LDA gives Pb substituting for Ag in Cs2AgNbS4 [P-1] (1 in 4) a total magnetization of the cell of 1.005 μB and a maximum local spin moment of 0.224 μB.